First-principles data

Crystal	Case	Functional	Remark	Result
monoclinic P21/c Hf0.5Zr0.5O2 doped with 6.25% Ce on the cation sites	clamped to the polar phase's (001) plane at -2% biaxial strain, in its own lowest orientation, one quasi-random Hf15Zr15Ce2O64 cell	r2SCAN	not checked against measurements	average clamped static dielectric constant 18.9; ε⊥ at constant strain (long axis ∥ film normal, twofold axis in the film plane) 16.3; average high-frequency dielectric constant ε∞ 4.85; minimum principal static dielectric constant (clamped, constant strain) 16.0; middle principal static relative permittivity at fixed strain 19.8; ε_max^S (static, largest principal value) 20.8
Pca2₁ ZrO2 with 6.25% Ce on the cation sites	(001) film at +1% biaxial strain, one quasi-random Zr30Ce2O64 cell	r2SCAN	not checked against measurements	average clamped static dielectric constant 28.5; static dielectric constant normal to the film at fixed strain 30.7; average high-frequency dielectric constant ε∞ 5.16; static relative permittivity εr along the long axis a at constant strain 23.4; static dielectric constant along b at fixed strain 31.5; ε33^S (static, polar axis c) 30.7